Computed values

Crystal & Symmetry & Method & Remark & ΔH_mix relative to BaMgO₂ (P3121) and BaCdO₂ (P3121) [meV atom⁻¹] \\
\hline
Ba₃Mg₂CdO₆ & C2, No. 5 & rSCAN & doubtful: it includes the strain energy of another functional's geometry & 0.807 \\